Task: estimate the r2SCAN+SOC result for a neutral Ga-on-Lu antisite in ordered LuAl0.5Ga0.5B4 in Amm2 (24-atom cell).
Answer: density of states within about 0.4 eV of the Fermi level 0.149 states/eV per atom